DFT results

With r2SCAN+rVV10, we obtain for tetragonal protactinium diantimonide (PaSb₂) in P4/nmm, #129 an intraband plasma frequency of 3.07 eV, a vF,rms of 3.57 ×10⁵ m/s, a λ × ρ0 of 21.4 ×10⁻¹⁶ Ω m², a minimum unscreened plasma frequency of 1.07 eV, a highest plasma frequency ωp in any direction of 3.68 eV and a product of resistivity and electron mean free path along the most favourable axis of 15.2 ×10⁻¹⁶ Ω m².
With DFT-r2SCAN, we obtain for LiInCr4S8 in F-43m a m*_DOS (electrons) of 0.19 m0, a conduction band effective density of states Nc at 300 K of 2e+18 cm⁻³, an energy of the next same-spin conduction band above the lowest conduction band of 0.76 eV, an opposite-spin CB edge relative to the overall CB minimum of 0.39 eV, a hole effective mass of 4.6 m0 and a hole DOS mass mdh of 11 m0.
Calculations on Rb3PbCl5 in Pnma with r2SCAN+rVV10 shifted to the HSE06 gap yield a long-wavelength limit of the optical refractive index n∞ of 1.76, a high-frequency dielectric constant ε∞ of 3.09, a RI at 589 nm of 1.79, a birefringence Δn at long wavelengths of 0.024, a Δn at 589 nm of 0.028 and a νd of 31.
Calculations on rhombohedral Au₄InMg₂Sn in R3̄m, #166 with DFT-r2SCAN yield a ratio of absorption cross-section to particle volume for a small sphere suspended in water at wavelengths of 400 to 700 nm of 7.8 μm²/μm³ and a ratio of absorption cross-section to particle volume for a small sphere suspended in water at wavelengths of 700 to 1350 nm of 1.9 μm²/μm³.